First-principles data

CHGNet 0.3.0 (machine-learned potential) predicts that aluminum molybdenum oxide (Al2MoO6) (P4_2/mnm) has a bulk modulus B_0 of 180 GPa.